Calculated properties

Formula & Space group & Theory & Result & experiment \\
\hline
LaNiBN & P4/nmm, #129 & r²SCAN & average interband ε₂ between 800 and 2500 nm 18 & - \\
MnRhPdZn & F$\bar{4}$3m, #216 & r²SCAN & stiffness coefficient c$_{11}$ 218 GPa; stiffness coefficient c$_{12}$ 143 GPa; stiffness coefficient c$_{44}$ 98.8 GPa & - \\
Ba$_7$Au$_4$O & C2/m, #12 & r²SCAN & ΔE$_f$ -0.92 eV/atom & - \\
RbAuUTeSe$_2$ & Cmcm, #63 & r2SCAN+rVV10 & distance to the convex hull 15 meV/atom; atomization energy per atom 4.22 eV/atom; crystallographic density D$_x$ 7.26 g/cm^3; formation energy with SOC -1.124 eV/atom & - \\
CrPd$_{14}$Sn & P4/mmm, #123 & r²SCAN & Cr-projected spin moment magnitude from a calculation with spin-orbit coupling 3.36 μ_B; net μ$_{spin}$ (SOC) 2.97 μB per formula unit & - \\
Pt3Sn2Ge2 & C2/m & HSE06 & computed band-gap energy 0.00 eV & - \\
Ba$_2$PdZnAl$_6$ & R$\bar{3}$m, #166 & r²SCAN & stiffness coefficient c$_{11}$ 126 GPa; stiffness coefficient c$_{12}$ 35.8 GPa; stiffness coefficient c$_{13}$ 27.5 GPa; stiffness coefficient c$_{33}$ 99.1 GPa; stiffness coefficient c$_{44}$ 24.7 GPa; stiffness coefficient c$_{14}$ -8.2 GPa & - \\
ReGe$_2$ & C2/m, #12 & r²SCAN & resistivity–mean free path product along the worst axis 60.0 ×10⁻¹⁶ Ω m² & - \\
CsScGe$_2$Br$_8$ & P$\bar{3}$, #147 & r2SCAN+rVV10 & nearest-neighbour bond length d(Ge–Br) 2.42 Å; nearest-neighbour bond length d(Sc–Br) 2.64 Å; nearest-neighbour bond length d(Cs–Br) 3.68 Å & - \\
TlCu2RuCl8 & P-1 & r2SCAN+U+rVV10 & 6s-projected electron count per Tl site in the occupied bands 1.9; normalized first moment of the occupied Tl 6s projected density of states about the VBM -3.83 eV; 6p-projected electron count per Tl site in the occupied bands 0.7; 3d-projected electron count per Cu site in the occupied bands 9.6; normalized first moment of the occupied Cu 3d projected density of states about the VBM -2.75 eV; 4d-projected electron count per Ru site in the occupied bands 6.3 & - \\
PbS$_2$O$_3$ & Pbca, #61 & r2SCAN+rVV10 & ΔE$_f$ -1.21 eV/atom & formation enthalpy -161.1 kcal/mol (298 K) \\
Sc$_2$HfB$_6$ & P6/mmm, #191 & r²SCAN & R(450 nm) 46 %; R(550 nm) 38 %; R(633 nm) 30 %; R(650 nm) 28 % & - \\